- triclinic Hf2V7C6 [P1, #1]: DFT-HSE06 (remark: doubtful: it includes the strain energy of another functional's geometry) formation energy per atom -0.6 eV atom⁻¹
- orthorhombic NbWMo2Se8 [Imm2, #44]: vdW-DF-cx (remark: doubtful: it includes the strain energy of another functional's geometry) formation energy per atom -0.7 eV atom⁻¹
- orthorhombic HgSnSeTe [Amm2, #38]: DFT-HSE06 (remark: doubtful: it includes the strain energy of another functional's geometry) formation energy per atom -0.1 eV atom⁻¹
- monoclinic Ru7Si2O12 [C2/c, #15]: DFT-r2SCAN (remark: doubtful: a missing or small moment may come from starting with too little spin, or none) formation energy per atom -1.1 eV atom⁻¹
- orthorhombic CoRh2Te2Se2 [Imma, #74]: r²SCAN+rVV10 (remark: doubtful: it includes the strain energy of another functional's geometry) formation energy per atom -0.3 eV atom⁻¹
- hexagonal Ni2Ge (dinickel germanide) [P6_3/mmc, #194]: PET-OMat-S (machine-learned potential) formation energy per atom -0.3 eV atom⁻¹ [experiment: Ni2Ge (Pnma): formation enthalpy -26.3 kcal/mol (298 K)]
- tetragonal AgNi6Au [P4/mmm, #123]: DFT-PBEsol formation energy per atom 0.1 eV atom⁻¹
- orthorhombic MgAgZn2Se4 [Ama2, #40]: DFT-HSE06 formation energy per atom -0.7 eV atom⁻¹
- rhombohedral ScNiCr2O6 [R3, #146]: LAK (remark: not the ground state; doubtful: it includes the strain energy of another functional's geometry) formation energy per atom -2.5 eV atom⁻¹
- tetragonal CsRbOsO4 [I-4, #82]: SCAN+rVV10 formation energy per atom -1.5 eV atom⁻¹
- orthorhombic Ni4P2O9 [Pnma, #62]: DFT-PBEsol (remark: doubtful) formation energy per atom -1.4 eV atom⁻¹
- cubic SnNi3S4 [P-43m, #215]: PET-OMat-S (machine-learned potential) formation energy per atom 0.0 eV atom⁻¹
- KLiNb2S6 [R3]: DFT-PBEsol formation energy per atom -1.1 eV atom⁻¹
- tetragonal Ca4Sb2S [I4/mmm, #139]: rev-vdW-DF2 (remark: doubtful: it includes the strain energy of another functional's geometry) formation energy per atom -1.3 eV atom⁻¹
- L10 CoNi, initial structure: P4/mmm: WC (remark: doubtful: it includes the strain energy of another functional's geometry) formation energy per atom 0.0 eV atom⁻¹
- NOCl [Pnma]: rVV10 formation energy per atom -0.2 eV atom⁻¹
- rhombohedral Ti5Pt4NiGe5 [R3m, #160]: DFT-PBEsol formation energy per atom -0.9 eV atom⁻¹
- RaAs2O6 [P-31m]: DFT-r2SCAN formation energy per atom -1.9 eV atom⁻¹
- cubic V4Co4SiGe3 [P-43m, #215]: DFT-r2SCAN (remark: doubtful: it includes the strain energy of another functional's geometry) formation energy per atom -0.4 eV atom⁻¹
- tetragonal CdNbPt2 [P4/mmm, #123]: DFT-r2SCAN formation energy per atom -0.6 eV atom⁻¹
- rhombohedral Pd3PtTe6 [R3m, #160]: MACE-MPA-0 (machine-learned potential) formation energy per atom -0.4 eV atom⁻¹
- TiSnSSe3, two-dimensional structure: PET-OMat-S (machine-learned potential) formation energy per atom -0.7 eV atom⁻¹
- rhombohedral Ti4C3As [R-3m, #166]: DFT-PBEsol formation energy per atom -0.9 eV atom⁻¹
- tetragonal Ca2Pd4AgSb3 [P-4m2, #115]: MS1 (remark: doubtful: it includes the strain energy of another functional's geometry) formation energy per atom -0.7 eV atom⁻¹
- W5Mn3 [I4/mmm]: DFT (LDA) (remark: doubtful: it includes the strain energy of another functional's geometry) formation energy per atom 0.1 eV atom⁻¹
- trigonal Ti2Ta2SSe7 [P3m1, #156]: PET-OMAD-S (machine-learned potential) (remark: doubtful: it includes the strain energy of another functional's geometry) formation energy per atom -1.0 eV atom⁻¹
- PtV2S2Se4 [C2/m]: r²SCAN+D3(BJ) formation energy per atom -0.7 eV atom⁻¹
- trigonal HfPt4Se7Te3 [P3m1, #156]: LAK (remark: doubtful: it includes the strain energy of another functional's geometry) formation energy per atom -0.6 eV atom⁻¹
- tetragonal AuHg2GaS4 [I-42m, #121]: DFT (LDA) formation energy per atom -0.4 eV atom⁻¹
- Ca2MgAg4Cd3 [P-4m2]: DFT-PBEsol formation energy per atom -0.2 eV atom⁻¹
- tetragonal GdNiSi [I4_1md, #109]: DFT-PBEsol formation energy per atom -0.8 eV atom⁻¹
- orthorhombic MnFe2Ni5 [Cmmm, #65]: r²SCAN-L (remark: doubtful: it includes the strain energy of another functional's geometry) formation energy per atom -0.1 eV atom⁻¹